Computed values

## RhBiS [#198], at 3 GPa
r2SCAN results
V/N: 19 Å^3/atom

## InYSe2 [#67], on the lattice of InYS2
HSE06 results
computed VBM–CBM gap: 0.0 eV

## Ba2Ag4InSi3 [#115]
PBEsol results
c33: 106.0 GPa
c44: 40.51 GPa
νH: 0.296
polycrystalline longitudinal sound velocity: 4.106 km s⁻¹
polycrystalline shear wave velocity: 2.208 km s⁻¹
elastic-constant Debye temperature TD: 261.3 K

## SrCa2Te3 [#12], C2/m order
B1WC results
computed VBM–CBM gap: 2.4 eV